r2SCAN run on Na3YO3 (space group Pm-3m) finished: formation energy = -2.31 eV/atom
PBE run on tetragonal SrYMnH6 (space group P4/nmm) finished: volume = 10.3 Å³/atom
PBE run on rhombohedral Ag5Bi3S7 (space group R3m) finished: formation energy = -0.17 eV/atom
r²SCAN+rVV10 run on monoclinic LiAlP2S6 (space group C2/c) finished: density = 2.34 g/cm³, energy above competing phases = -19 meV/atom, cohesive energy = 3.86 eV/atom
r2SCAN run on tetragonal ScMgAg (space group P4/nmm), no spin finished: volume = 20.7 Å³/atom
r²SCAN+D4 run on monoclinic AuTeI (space group P2_1/c) finished: density = 7.46 g/cm³, energy above competing phases = -38 meV/atom
r2SCAN run on orthorhombic CeMg2Ni (space group Cmcm) finished: net magnetic moment = 0.01 μB/atom
r2SCAN run on trigonal CsBaTa2S6 (space group P-3m1) finished: volume = 25.5 Å³/atom
DD-RSH-CAM with spin-orbit coupling run on orthorhombic K2AgP (space group Cmcm) finished: calculated excess of the least direct gap over the band gap by DD-RSH-CAM = 0.12 eV
rev-vdW-DF2 run on tetragonal LuYO2I2 (space group P4mm) finished: volume = 23.1 Å³/atom
r2SCAN run on NaLiO (space group Pnma) finished: volume = 12.1 Å³/atom
r2SCAN run on tetragonal BaFeBr4 (space group P-42_1c) (remark: the magnetic order is undecided) finished: net magnetic moment = 0.00 μB/atom
r²SCAN+rVV10 run on cubic Cs2ZnFe(CN)6 (space group Fm-3m) finished: net magnetic moment = 0.00 μB/atom
r2SCAN run on PdIn3 (space group Cmcm) finished: density = 8.18 g/cm³, energy above competing phases = 50 meV/atom, cohesive energy = 3.16 eV/atom, states at Fermi level = 0.38 per eV per atom
r²SCANh run on TaNbO2N2 (space group Pc) finished: calculated least direct gap = 3.01 eV, density = 8.71 g/cm³, energy above competing phases = 0 meV/atom
r2SCAN run on monoclinic NaMo2OF5 (space group C2) finished: net magnetic moment = 0.00 μB/atom
PBE0 run on cubic ZrPtSn (space group F-43m) finished: calculated band gap = 1.97 eV
r²SCAN+rVV10 run on monoclinic La2ICl2 (space group C2/m) finished: volume = 33.2 Å³/atom
r2SCAN run on monoclinic Ta3Ni4Be3Si2 (space group C2/m) finished: volume = 11.7 Å³/atom
PBE run on hexagonal SrCdSn (space group P6_3mc) finished: volume = 29.8 Å³/atom
HSE06 run on tetragonal BaLa2PdO5 (space group P4/mbm) finished: calculated least direct gap = 4.33 eV
r²SCAN+rVV10 run on rhombohedral AlCrO3 (space group R32) finished: net magnetic moment = 0.00 μB/atom
r2SCAN run on CaMnOsGe2 (space group I-4m2) finished: largest atomic moment = 3.29 μB, magnetisation = 0.39 T, size of the spin polarisation at Fermi level = 19 %, lead of parallel spins over the best other order = 29 meV per magnetic atom
r2SCAN run on orthorhombic NaCdP (space group Pnma) finished: volume = 20.9 Å³/atom